First-principles data

SiO₂ on Si₀.₅Ge₀.₅(001) strained to the silicon lattice, Si dangling bond (backed by two Si and one Ge, a centre of the Pb family) near the interface, 0.9 Å into the Si0.5Ge0.5 from interface 1, total charge 0, reaction: Si• + NH3 → Si-NH2 + H by r²SCAN+rVV10 (remark: one path at one site in one model; the bonds that change differ from those named; the released atom ends up bonded, not free; may include a change elsewhere in the stack; not checked against measurements) → ETS relative to neutral DB + NH₃(g) 0.34 eV
a Ga dangling bond (backed by three N) near the interface of SiO2 on the polar faces of Al0.25Ga0.75N, 0.6 Å into the Al0.25Ga0.75N from interface 1, the metal face, (0001), of Al0.25Ga0.75N against SiO2, total charge 0, reaction: among the atoms of Ga• + NH3, a step that breaks N-H and forms Ga-H by DFT (r2SCAN) (remark: one path at one site in one model; a more direct path may be much lower; not checked against measurements) → ETS relative to neutral DB + NH₃(g) 0.10 eV